## a free-standing (001) film of 2 cation layers cut from monoclinic (P21/c) Hf0.5Zr0.5O2, Hf and Zr in alternate planes, bare
r2SCAN+rVV10 results
remark: this method missed its lab check; it may have no barrier to the lower form; only metastable
relative change in interlayer spacing from the bulk value for cation layers 1 and 2 (layer 1 at the face with the higher vacuum level): 0.7 %

## polar o-HfO2 (011) (bulk Pmn2_1, free-standing slab, 5 cation layers), indexed using lattice constants 3.4 × 5.1 × 3.8 Å, F⁻ addition at the (+) surface and O-to-F exchange at the (−) surface, 1 of each per lateral cell of 43 Å²
r2SCAN+rVV10 results
remark: not checked against measurements; it may have no barrier to the lower form; only metastable
cation interlayer relaxation Δd_1,2 vs. bulk (counted from the P+ surface): -1.2 %
cation interlayer relaxation Δd_2,3 vs. bulk (counted from the P+ surface): -0.2 %
cation interlayer relaxation Δd_3,4 vs. bulk (counted from the P+ surface): 0.0 %
cation interlayer relaxation Δd_4,5 vs. bulk (counted from the P+ surface): 0.0 %

## t-ZrO2 (112) slab in vacuum (P42/nmc, 8 cation layers), 3.6 × 3.6 × 5.2 Å cell setting, +1.5% equibiaxial strain, adsorbate-free
r2SCAN+rVV10 results
remark: this method missed its lab check; it may have no barrier to the lower form; only metastable
expansion (+) or contraction (−) of the 1–2 cation layer spacing relative to bulk (numbering starts at the outermost layer, both faces averaged): -9.1 %
expansion (+) or contraction (−) of the 2–3 cation layer spacing relative to bulk (numbering starts at the outermost layer, both faces averaged): 2.9 %
expansion (+) or contraction (−) of the 3–4 cation layer spacing relative to bulk (numbering starts at the outermost layer, both faces averaged): -2.1 %
expansion (+) or contraction (−) of the 4–5 cation layer spacing relative to bulk (numbering starts at the outermost layer, both faces averaged): 2.3 %